Computed values

Compound, Case, Functional, Remark, Hf 4f7/2 XPS peak position on a binding-energy scale zeroed at the adsorbate-free surface's vacuum level and calibrated with one measured line [eV]
"hydroxylated monoclinic HfO2(-111), with 2.3 terminal OH and 2.3 bridging OH per nm²", "surface Hf atom (bonded to 6 O, and to Cl of the adsorbate; 1.9 Å below the adsorbate-free surface's top heavy atom; one of 2 alike) beside intact adsorbed TiCl4, coverage 0.76 per nm²", PBEsol ΔSCF on r2SCAN+rVV10 geometries, "its lab check passed, but had no case like this; its calibration, in a metal, may not carry over; a bond of the surface opens; less sure for a transition metal in a compound", 20.97